Simulation summary

Task: estimate the r2SCAN+rVV10 result for wurtzite-structure AlN with 8.33% of its cation sites occupied by In ((0001) film at +3% biaxial strain, one quasi-random Al44In4N48 cell).
Answer: mean in-plane Born effective charge of Al (plane normal to c) 2.56 e, mean Z*zz of Al (z ∥ c) 2.73 e, mean in-plane Born effective charge of In (plane normal to c) 2.65 e, mean Z*zz of In (z ∥ c) 2.93 e, mean in-plane Born effective charge of N (plane normal to c) -2.57 e and mean Z*zz of N (z ∥ c) -2.75 e

Task: estimate the r2SCAN+rVV10 result for w-AlN with 18.8% Si and 6.25% compensating vacancies on the cation sublattice (stress-free, one quasi-random Al36Si9N48 cell).
Answer: mean in-plane Born effective charge of Al (plane normal to c) 2.57 e, mean Z*zz of Al (z ∥ c) 2.74 e, mean in-plane Born effective charge of Si (plane normal to c) 3.07 e, mean Z*zz of Si (z ∥ c) 3.14 e, mean in-plane Born effective charge of N (plane normal to c) -2.50 e and mean Z*zz of N (z ∥ c) -2.64 e

Q: What does r2SCAN+rVV10 give for wurtzite AlN with Li on 12.5% of the cation sites and Si on 25% of the cation sites (stress-free, one quasi-random Al30Si12Li6N48 cell)?
A: The mean in-plane Born effective charge of Al (plane normal to c) is 2.56 e, the mean Z*zz of Al (z ∥ c) is 2.72 e, the mean in-plane Born effective charge of Li (plane normal to c) is 0.87 e, the mean Z*zz of Li (z ∥ c) is 0.97 e, the mean in-plane Born effective charge of Si (plane normal to c) is 3.13 e and the mean Z*zz of Si (z ∥ c) is 3.20 e.

Q: What does r2SCAN+rVV10 give for wurtzite-structure Al0.75Sc0.25N with 16.7% of its cation sites occupied by La ((0001) film at +1% biaxial strain, one quasi-random Al28Sc12La8N48 cell)?
A: The mean in-plane Born effective charge of Al (plane normal to c) is 2.67 e, the mean Z*zz of Al (z ∥ c) is 2.75 e, the mean in-plane Born effective charge of La (plane normal to c) is 3.87 e, the mean Z*zz of La (z ∥ c) is 3.86 e, the mean in-plane Born effective charge of Sc (plane normal to c) is 3.08 e and the mean Z*zz of Sc (z ∥ c) is 3.36 e.

Task: estimate the r2SCAN+rVV10 result for wurtzite-structure Al0.75Sc0.25N with 16.7% of its cation sites occupied by Ga ((0001) film at -2% biaxial strain, one quasi-random Al28Sc12Ga8N48 cell).
Answer: mean in-plane Born effective charge of Al (plane normal to c) 2.60 e, mean Z*zz of Al (z ∥ c) 2.70 e, mean in-plane Born effective charge of Ga (plane normal to c) 2.62 e, mean Z*zz of Ga (z ∥ c) 2.76 e, mean in-plane Born effective charge of Sc (plane normal to c) 3.03 e and mean Z*zz of Sc (z ∥ c) 3.19 e

Task: estimate the r2SCAN+rVV10 result for wurtzite AlN co-doped with Mg (4.17% of cation sites) and Sn (4.17% of cation sites) (stress-free, one quasi-random Al44Mg2Sn2N48 cell).
Answer: mean in-plane Born effective charge of Al (plane normal to c) 2.54 e, mean Z*zz of Al (z ∥ c) 2.69 e, mean in-plane Born effective charge of Mg (plane normal to c) 1.82 e, mean Z*zz of Mg (z ∥ c) 1.91 e, mean in-plane Born effective charge of Sn (plane normal to c) 3.12 e and mean Z*zz of Sn (z ∥ c) 3.43 e

Q: What does r2SCAN+rVV10 give for wurtzite AlN with Ca on 16.7% of the cation sites and Ti on 16.7% of the cation sites ((0001) film at 0% biaxial strain, one quasi-random Al32Ca8Ti8N48 cell)?
A: The mean in-plane Born effective charge of Al (plane normal to c) is 2.67 e, the mean Z*zz of Al (z ∥ c) is 2.78 e, the mean in-plane Born effective charge of Ca (plane normal to c) is 2.21 e, the mean Z*zz of Ca (z ∥ c) is 2.29 e, the mean in-plane Born effective charge of Ti (plane normal to c) is 3.39 e and the mean Z*zz of Ti (z ∥ c) is 3.58 e.

Q: What does r2SCAN+rVV10 give for wurtzite AlN co-doped with Li (2.08% of cation sites) and Si (4.17% of cation sites) (stress-free, one quasi-random Al45Si2LiN48 cell)?
A: The mean in-plane Born effective charge of Al (plane normal to c) is 2.54 e, the mean Z*zz of Al (z ∥ c) is 2.69 e, the mean in-plane Born effective charge of Si (plane normal to c) is 3.06 e, the mean Z*zz of Si (z ∥ c) is 3.19 e, the mean in-plane Born effective charge of Li (plane normal to c) is 0.88 e and the mean Z*zz of Li (z ∥ c) is 0.95 e.

Task: estimate the r2SCAN+rVV10 result for wurtzite AlN co-doped with Zn (8.33% of cation sites) and Hf (8.33% of cation sites) ((0001) film at -1% biaxial strain, one quasi-random Al40Zn4Hf4N48 cell).
Answer: mean in-plane Born effective charge of Al (plane normal to c) 2.58 e, mean Z*zz of Al (z ∥ c) 2.72 e, mean in-plane Born effective charge of Zn (plane normal to c) 1.77 e, mean Z*zz of Zn (z ∥ c) 1.97 e, mean in-plane Born effective charge of Hf (plane normal to c) 3.53 e and mean Z*zz of Hf (z ∥ c) 4.14 e

Q: What does r2SCAN+rVV10 give for wurtzite AlN co-doped with Sr (12.5% of cation sites) and Si (12.5% of cation sites) (stress-free, one quasi-random Al36Sr6Si6N48 cell)?
A: The mean in-plane Born effective charge of Al (plane normal to c) is 2.60 e, the mean Z*zz of Al (z ∥ c) is 2.71 e, the mean in-plane Born effective charge of Si (plane normal to c) is 3.10 e, the mean Z*zz of Si (z ∥ c) is 3.20 e, the mean in-plane Born effective charge of Sr (plane normal to c) is 2.28 e and the mean Z*zz of Sr (z ∥ c) is 2.23 e.

Q: What does r2SCAN+rVV10 give for wurtzite AlN doped with O (6.25% of anion sites), charge-compensated by cation vacancies (2.08% of cation sites) ((0001) film at +3% biaxial strain, Al47N45O3 cell)?
A: The mean in-plane Born effective charge of Al (plane normal to c) is 2.54 e, the mean Z*zz of Al (z ∥ c) is 2.72 e, the mean in-plane Born effective charge of N (plane normal to c) is -2.52 e, the mean Z*zz of N (z ∥ c) is -2.67 e, the mean in-plane Born effective charge of O (plane normal to c) is -2.01 e and the mean Z*zz of O (z ∥ c) is -2.58 e.

Task: estimate the r2SCAN+rVV10 result for wurtzite Al0.75Sc0.25N with La on 12.5% of the cation sites (stress-free, one quasi-random Al30Sc12La6N48 cell).
Answer: mean in-plane Born effective charge of Al (plane normal to c) 2.65 e, mean Z*zz of Al (z ∥ c) 2.77 e, mean in-plane Born effective charge of La (plane normal to c) 3.79 e, mean Z*zz of La (z ∥ c) 3.91 e, mean in-plane Born effective charge of Sc (plane normal to c) 3.10 e and mean Z*zz of Sc (z ∥ c) 3.35 e